Task: estimate the HSE06 result for LiCdVO₄ (lithium cadmium vanadate) [Cmcm, orthorhombic].
Answer: calculated least direct gap 4.46 eV

Q: What does the RPA on formation and cohesion (on PBEsol's orbitals) give for Pt₂Mo [Immm, orthorhombic]?
A: The formation energy by the RPA is -0.41 eV per atom.

Q: What does r2SCAN+D4 give for (C₄H₈O₂)(Br₂) [C2/m, monoclinic]?
A: The density is 2.35 g/cm³ and the energy above competing phases is 254 meV/atom.

Task: estimate the PBE result for Ta₂CeO₆ [P1̄, triclinic].
Answer: formation energy -2.94 eV per atom

Task: estimate the r2SCAN+rVV10 result for Rb2CaMgBi2 [Pccm].
Answer: net magnetic moment 0.00 μB per atom

Q: What does r2SCAN give for AlRbCl₄ [Pnma, orthorhombic]?
A: The net magnetic moment is 0.00 μB per atom.

Q: What does PBE give for SiB2O5 [P21]?
A: The volume is 10.0 Å³ per atom.

Q: What does r2SCAN give for K2Au3Si2 [R-3m]?
A: The formation energy is -0.28 eV per atom.

Q: What does r2SCAN give for OsOF₃ [Cc, monoclinic]?
A: The calculated least direct gap is 1.14 eV.

Task: estimate the r2SCAN+rVV10 result for Bi₂MgLa₂I₂ [R3̄m, rhombohedral].
Answer: density 6.22 g/cm³, energy above competing phases 111 meV/atom and cohesive energy 3.77 eV/atom

Task: estimate the PBE+U result for Fe₃ZnO₄ [C2/c, monoclinic].
Answer: formation energy -1.49 eV per atom

Task: estimate the r2SCAN result for MoPt2-type Pt₂V [Immm, orthorhombic].
Answer: bulk modulus 271 GPa